Simulation summary

D0a Cu<sub>3</sub>Al (001) surface; the study of adsorption in HSE06 (starting from r²SCAN's structures); adsorption energy of S by HSE06: -1.128 eV
cubic double perovskite strontium aluminum niobate; HSE06 hybrid DFT; complexity factor of the electrons in HSE06: 2.4; electron mass in HSE06, in the lightest direction: 1.15 mₑ; electron mass in HSE06, in the heaviest direction: 1.15 mₑ; least vertical distance from the electrons' band to the next, near its edge, in HSE06: 0.00 eV; assured complexity factor of the electrons in HSE06: 2.4; assured density-of-states mass of the electrons in HSE06: 2.05 mₑ
SrZnSe<sub>2</sub> [P-4m2]; G0W0 with spin-orbit coupling; calculated band gap: 2.50 eV
Sr3Ga2Si2 [Immm]; r2SCAN meta-GGA; formation energy: -0.59 eV/atom
BaPbO<sub>2</sub> [C2/c]; HSE06 hybrid DFT; calculated least direct gap: 2.65 eV
K2LiAlP2 [Ibam]; HSE06+D3; formation energy: -0.80 eV/atom
SrFe<sub>2</sub>O<sub>6</sub> [P-31m]; r²SCAN+U; shear modulus: 50 GPa; Young's modulus: 131 GPa
keutschite (AgCu<sub>2</sub>AsS<sub>4</sub>), (112) surface plane; r2SCAN meta-GGA (remark: may be polar); surface energy: 0.38 J/m2